Computed values

r2SCAN predicts that Ga4SiC4 in P6_3mc has an average volume per atom of 11.9 Å3/atom.
r2SCAN predicts that Sc3PdAl3Ge2 in P-62m has a ΔEf of -0.84 eV atom⁻¹.
RPBE predicts that the (001) surface of Fe3Co4Al in P4/mmm has an E_surf of 2.24 J m-2.
BEEF-vdW, on RPBE's structures predicts that the (10-11) surface of CaAl2Ge2 in P-3m1 (slab: large) has a BEEF-vdW oxygen adsorption energy E_ads of -1.00 eV.